Calculated properties

GaInSeS (P-3m1), (11-20) slab
functional: r2SCAN
adsorption energy of intact CH4 (r²SCAN): -0.18 eV

In5SnSb3Te (P1), (03-1) surface
functional: r2SCAN
adsorption energy of intact CH4 (r²SCAN): -0.10 eV

Y2Ge5 (Pmmn), (112) slab
functional: r2SCAN
adsorption energy of intact CH4 (r²SCAN): -0.30 eV

HgAg2SiTe4 (I-42m), (102) slab
functional: r2SCAN
adsorption energy of intact CH4 (r²SCAN): -0.09 eV

InAg2BS4 (I-4), (110) slab
functional: r2SCAN
adsorption energy of intact CH4 (r²SCAN): -0.13 eV

Mn2NiS4 (Imma), (110) slab
functional: r2SCAN
adsorption energy of intact CH4 (r²SCAN): -0.07 eV

Y4As3 (I-43d), (211) slab
functional: r2SCAN
adsorption energy of intact CH4 (r²SCAN): -0.22 eV

Ag2ZnSiSe3S (Cm), (010) surface
functional: r2SCAN
adsorption energy of intact CH4 (r²SCAN): -0.12 eV

ordered In0.75Ga0.25P (P-43m), (100) slab
functional: r2SCAN
adsorption energy of intact CH4 (r²SCAN): -0.08 eV

Al2Ba3Si3 (Cmcm), (010) slab
functional: r2SCAN
adsorption energy of intact CH4 (r²SCAN): -0.13 eV

SnTl3Cs (Cmcm), (110) slab
functional: r2SCAN
adsorption energy of intact CH4 (r²SCAN): -0.09 eV

ZnCu2SiTe3S (Cm), (010) slab
functional: r2SCAN
adsorption energy of intact CH4 (r²SCAN): -0.11 eV

Pd3Zr3Sb4 (I-43d), (110) slab
functional: r2SCAN
adsorption energy of intact CH4 (r²SCAN): -0.23 eV

NiSc6Te2 (P-62m), (10-10) slab
functional: r2SCAN
adsorption energy of intact CH4 (r²SCAN): -0.11 eV

chalcopyrite AgInS2 (I-42d), (110) surface
functional: r2SCAN
adsorption energy of intact CH4 (r²SCAN): -0.14 eV

Zn17Ca2 (R-3m), (10-11) slab
functional: r2SCAN
adsorption energy of intact CH4 (r²SCAN): -0.21 eV